An F atom (bonded to H, and to Mo of the surface) of intact adsorbed HF on bare Mo(110) slab (θ = 0.89 nm⁻²) was studied in PBEsol ΔSCF on r2SCAN+rVV10 geometries (remark: its lab check passed, but had no case like this; at best metastable, as a reacted form is lower), where its core-level F 1s binding energy (from the Fermi level, calibrated to one measured line) equals 686.04 eV.
An F atom (bonded to Ta; F-Ta 1.84 Å) of intact adsorbed TaF5 on α-cristobalite SiO2(101) with 4.9 single silanols per nm² (coverage 0.61 per nm²) was studied in r2SCAN ΔSCF on r2SCAN+rVV10 geometries (remark: its lab check passed, but had no case like this), where its core-level F 1s binding energy (from the vacuum level of the adsorbate-free surface, calibrated to one measured line) equals 692.31 eV.
Within r2SCAN ΔSCF on r2SCAN+rVV10 geometries, an F atom (bonded to Nb; accepting an H bond from O; one of 5 alike) of intact adsorbed NbF5 on hydroxylated alpha-phase Al₂O₃ (0001) with 15.3 × 10¹⁴ bridging OH groups per cm² (θ = 0.73 nm⁻²) (remark: its lab check passed, but had no case like this; a bond of the surface opens; less sure, as electrons probably drifted into a level that the hole pulls down) is found to have a core-level F 1s binding energy (from the vacuum level of the adsorbate-free surface, calibrated to one measured line) of 690.07 eV.
An F atom (in F4HMoO; bonded to Mo; one of 2 alike) of the adsorbed product of the step O-MoF5* + H2O → O-MoF4(OH)* + HF (earlier: MoF6 binds at O-H and loses F as HF) on hydroxylated m-HfO₂(1̄11) with terminal and bridging OH coverages of 2.3 and 2.3 nm⁻² (θ = 0.76 nm⁻²) was studied in r2SCAN ΔSCF on r2SCAN+rVV10 geometries (remark: its lab check passed, but had no case like this; the product may have lower forms), where its core-level F 1s binding energy (from the vacuum level of the adsorbate-free surface, calibrated to one measured line) equals 690.41 eV.
Within HSE06 ΔSCF on r2SCAN+rVV10 geometries, an F atom (bonded to Si of the surface; one of 2 alike) of reacted XeF2 (split into Xe (with no bond to the surface) and 2 × F (on Si)) on fluorine-passivated Si(100)-2×1 surface with a single F on every dimer atom (θ = 0.85 nm⁻²) (remark: its lab check passed, but had no case like this; other products may be lower) is found to have a core-level F 1s binding energy (from the vacuum level of the adsorbate-free surface, calibrated to one measured line) of 692.07 eV.
An F atom (bonded to Ta; F-Ta 1.88 Å) of intact adsorbed TaF5 on bare Ru(0001) slab (θ = 0.99 nm⁻²) was studied in RPBE ΔSCF on r2SCAN+rVV10 geometries (remark: its lab check passed, but had no case like this; a charge-transfer final state, so the main line may lie higher), where its core-level F 1s binding energy (from the Fermi level, calibrated to one measured line) equals 684.04 eV.
Within HSE06 ΔSCF on r2SCAN+rVV10 geometries, an F atom (bonded to Al of the surface) of reacted SiF4 (split into F3Si (on Al and N) and F (on Al)) on bare AlN(10-10) (coverage 1.08 per nm²) (remark: its lab check passed, but had no case like this; other products may be lower) is found to have a core-level F 1s binding energy (from the vacuum level of the adsorbate-free surface, calibrated to one measured line) of 689.86 eV.
Within PBEsol ΔSCF on r2SCAN+rVV10 geometries, an F atom (bonded to Al and Ru of the surface) of reacted ClF3 (split into Cl (on Al and Ru), F (on Al and Ru) and 2 × F (on Al)) on clean RuAl(110) surface (θ = 1.00 nm⁻²) (remark: its lab check passed, but had no case like this; other products may be lower) is found to have a core-level F 1s binding energy (from the Fermi level, calibrated to one measured line) of 684.23 eV.
Within RPBE ΔSCF on r2SCAN+rVV10 geometries, an F atom (bonded to Ir of the surface; F-surface Ir 2.00 Å; one of 2 alike) of reacted NF3 (split into NO (with O from the slab, with no bond to the surface) and 3 × F (on Ir)) on Ir(111) with a quarter monolayer of O adsorbed at fcc hollows in a (2×2) pattern (θ = 0.98 nm⁻²) (remark: its lab check passed, but had no case like this; other products may be lower) is found to have a core-level F 1s binding energy (from the Fermi level, calibrated to one measured line) of 682.38 eV.